| Crystal | Space group | System | Functional | Remark | Result |
|---|---|---|---|---|---|
| Cu2O3 | Fdd2 | (010) surface, 11.9 Å film | r²SCAN | - | electron affinity 6.78 eV |
| TiIr2Ga | I4/mmm, tetragonal | (100) face, 4.1 Å slab | r²SCAN | - | work function 4.21 eV |
| Ni2Zr3Ge4 | C2/m, monoclinic | neutral Va_Ge (3-fold site), 27 atoms per supercell, pure elements as reference | HSE | doubtful: it includes the strain energy of another functional's geometry | formation energy 2.90 eV |
| Y3CoTe | P21/m | (110) surface, 10.4 Å film | vdW-DF2 | - | work function 3.59 eV |
| KHfS2 | R-3m, rhombohedral | - | GGA-PBEsol | - | volume 21.2 Å³/atom |
| BaMgCuAs2 | I-4m2 | (100) surface, 8.4 Å film | mBEEF | doubtful: it includes the strain energy of another functional's geometry | surface energy 0.64 J/m2 |
| HfZrCoSi2 | C2/m, monoclinic | (010) face, 7.7 Å slab | HSE | - | density of states within about 0.2 eV of the Fermi level 0.514 states/eV per atom |
| MnFe3 | P4/mmm, tetragonal | (110) face, 7.8 Å slab | WC | - | work function 4.98 eV |
| Fe3CoPd2Ni6 | Pm, monoclinic | - | EV93 | - | density of states within about 0.4 eV of the Fermi level 0.756 states/eV per atom; spin polarisation near the Fermi level -59.41 %; largest spin moment on one atom 3.024 μB |
| Ba2GeNAs | P2_1/m, monoclinic | (010) face, 4.2 Å slab | optPBE-vdW | - | electron affinity 2.60 eV |
| YFe3Ni2 | P6/mmm, hexagonal | neutral Va_Y, 36 atoms per supercell, pure elements as reference | r²SCAN+rVV10 | - | formation energy 4.54 eV |
| Mn6Co5Pt | Immm, orthorhombic | (001) face, 12.1 Å slab | SevenNet-0 (machine-learned potential) | - | surface energy 1.42 J/m2 |
| Ta3Nb5N8 | P-6m2 | - | PET-OMAD-S (machine-learned potential) | - | formation energy -1.32 eV/atom |
| KAcCl4 | P4/mmm, tetragonal | Na_K, 12.5% Na doping | HISS | - | computed widest gap near the Fermi level 6.432 eV; computed gap between filled and empty levels 6.432 eV |
| Au3SnSb2 | I4/mmm, tetragonal | (100) face, 8.0 Å slab | r²SCAN+SOC | doubtful | density of states within about 0.2 eV of the Fermi level 0.439 states/eV per atom |
| WMoSSe3 | P2/m | sheet, 1 layer | HISS | - | computed smallest direct gap 2.107 eV; hole mass (harmonic mean over directions) 0.434 m_e |